Computed values

When a Ga atom (with a share of the trapped electrons; neighbours O at 1.89, 1.92 and 2.08 Å; nearest metal Ga at 2.54 Å; 1.28 Å from the defect) at an O vacancy with one H 2.9 Å away (charge -1; as H on metal; the missing O was bonded to 3 Ga; the metals nearest to the vacant site are Ga at 1.3 Å, Ga at 1.6 Å, Ga at 2.6 Å, Ga at 3.5 Å and Ga at 3.5 Å) in amorphous-phase Ga₂O₃ is calculated with r²SCAN (remark: such values missed their lab check; a learned potential made the glass; metals trap two of the electrons), the gallium-71 quadrupolar coupling C_Q is -33.3 MHz and the asymmetry parameter η of the electric field gradient tensor is 0.76.
We ran LAK on r2SCAN geometries on a Ga atom (bonded to 5 O; to 6 O without the defect; 1.83 Å from the defect) at an O vacancy (charge +2; the missing O was bonded to 3 Ga; nearest metals Ga at 1.8 Å, Ga at 2.1 Å, Ga at 2.8 Å, In at 3.1 Å and Ga at 3.5 Å) in a-InGaO (In:Ga = 1:2) (remark: such values missed their lab check; a learned potential made the glass) and found that its gallium-71 quadrupolar coupling C_Q is -16.4 MHz.
When a Ga atom (with a share of the trapped electrons; neighbours O at 1.92, 1.93, 1.97 and 2.11 Å; nearest metal Ga at 2.50 Å; 1.78 Å from the defect) at an O vacancy holding one H (charge -1; as H on metal; the missing O was bonded to 3 Ga; nearest metals Ga at 1.8 Å, Ga at 1.8 Å, Ga at 2.0 Å, Ga at 3.3 Å and Ga at 3.6 Å) in a-InGaO (In:Ga = 1:5) is calculated with HSE06 on r2SCAN geometries (remark: such values missed their lab check; a learned potential made the glass; metals trap two of the electrons, and in HSE06 such forms are almost never as stable as charge +1), the gallium-71 quadrupolar coupling C_Q is 23.9 MHz and the asymmetry parameter η of the electric field gradient tensor is 0.78.
We ran r²SCAN on a Ga atom (bonded to 5 O at 1.83 to 2.14 Å) in a-GaZnO (Ga:Zn = 5:1) (defect-free, quenched sample 7) (remark: such values missed their lab check; a learned potential made the glass) and found that its gallium-71 quadrupolar coupling C_Q is -17.5 MHz and its asymmetry parameter η of the electric field gradient tensor is 0.85.
When a Ga atom (bonded to 4 O at 1.81 to 1.87 Å) in amorphous In-Ga-Zn oxide (In:Ga:Zn = 3:2:1) (defect-free, quenched sample 3) is calculated with HSE06 on r2SCAN geometries (remark: such values missed their lab check; a learned potential made the glass), the gallium-71 quadrupolar coupling C_Q is -16.0 MHz.
We ran HSE06 on r2SCAN geometries on a Ga atom (bonded to 4 O at 1.80 to 1.89 Å) in amorphous Ga-Zn oxide (Ga:Zn = 2:1) (defect-free, quenched sample 4) (remark: such values missed their lab check; a learned potential made the glass; the sign means little, as η is near 1) and found that its gallium-71 quadrupolar coupling C_Q is -13.7 MHz.
We ran LAK on r2SCAN geometries on a Ga atom (with a share of the trapped electrons; neighbours O at 1.88, 1.89 and 1.93 Å; nearest metal Ga at 2.60 Å; 1.42 Å from the defect) at an O vacancy (charge 0; the missing O was bonded to 3 Ga; nearest metals Ga at 1.4 Å, Ga at 1.7 Å, Ga at 2.4 Å, Ga at 3.5 Å and In at 3.6 Å) in a-InGaZnO (In:Ga:Zn = 1:4:1) (remark: such values missed their lab check; a learned potential made the glass; the sign means little, as η is near 1) and found that its gallium-71 quadrupolar coupling C_Q is -15.8 MHz and its asymmetry parameter η of the electric field gradient tensor is 0.80.
When a Ga atom (bonded to 4 O; 3.50 Å from the defect) at an O vacancy holding one H (charge +1; as H on metal; the missing O was bonded to 1 In and 2 Ga; nearest metals Ga at 1.6 Å, In at 2.5 Å, Ga at 2.8 Å, Ga at 2.8 Å and In at 3.2 Å) in a-InGaZnO (In:Ga:Zn = 2:3:1) is calculated with r²SCAN (remark: such values missed their lab check; a learned potential made the glass; includes a lasting rearrangement of the glass; the sign means little, as η is near 1), the gallium-71 quadrupolar coupling C_Q is 8.5 MHz and the asymmetry parameter η of the electric field gradient tensor is 0.95.
We ran LAK on r2SCAN geometries on a Ga atom (bonded to 4 O; 3.05 Å from the defect) at interstitial H (charge +1; as a hydroxyl; nearest metals Zn at 2.3 Å, Zn at 2.3 Å, Ga at 2.4 Å, Zn at 2.5 Å and Ga at 3.0 Å) in amorphous Ga-Zn oxide (Ga:Zn = 1:1) (remark: such values missed their lab check; a learned potential made the glass) and found that its gallium-71 quadrupolar coupling C_Q is -9.4 MHz.
When a Ga atom (bonded to 4 O; 3.51 Å from the defect) at interstitial H (charge -1; as a hydroxyl; nearest metals Zn at 2.4 Å, Zn at 2.4 Å, Zn at 2.4 Å, Zn at 2.7 Å and Ga at 2.9 Å) in amorphous Ga-Zn oxide (Ga:Zn = 1:2) is calculated with HSE06 on r2SCAN geometries (remark: such values missed their lab check; a learned potential made the glass; it may ionize in a larger cell; metals trap two of the electrons, and in HSE06 such forms are almost never as stable as charge +1; includes a lasting rearrangement of the glass), the gallium-71 quadrupolar coupling C_Q is 16.3 MHz.
We ran LAK on r2SCAN geometries on a Ga atom (bonded to 4 O; 2.81 Å from the defect) at interstitial H (charge -1; as a hydroxyl; nearest metals In at 2.6 Å, In at 2.8 Å, In at 2.8 Å, In at 2.8 Å and Ga at 2.8 Å) in a-InGaO (In:Ga = 2:1) (remark: such values missed their lab check; a learned potential made the glass; metals trap two of the electrons, and in HSE06 such forms are almost never as stable as charge +1; includes a lasting rearrangement of the glass) and found that its gallium-71 quadrupolar coupling C_Q is -8.1 MHz.